Simulation summary

(100)-oriented LTT La2NiO4 surface, top layer a half layer of O, then O by r2SCAN+U => moment within spheres of topmost atoms (Ni) 1.58 μB
MgCd3S4 (P-43m), In on Cd's site by HSE06 => transition level above valence band (+1/0) 2.65 eV, transition level below conduction band (+1/0) 0.04 eV